First-principles data

LaGeSbO6 in P312; hybrid DFT (HSE06); computed minimum direct band gap: 5.72 eV; computed band gap including spin-orbit coupling: 5.52 eV
AcGaO3 in Imma; hybrid DFT (HSE06); computed minimum direct band gap: 5.02 eV; density: 9.35 g/cc
ZrBrCl in P-3m1; hybrid DFT (HSE06); computed minimum direct band gap: 1.91 eV
LiVMoO6 in R3; hybrid DFT (HSE06); computed minimum direct band gap: 4.00 eV